DFT results

Crystal; Symmetry; Theory; Onset of direct absorption at 1 per μm [eV]; Calculated onset above band gap [eV]; Onset of direct absorption at 10 per μm [eV]; Direct absorption at 589 nm [per μm]; Efficiency of an ideal solar cell 0.5 μm thick by direct absorption [%]
K5PuO6; C2/m; r2SCAN shifted to the HSE06 gap; 3.61; 0.07; 3.68; 0.00; 0.9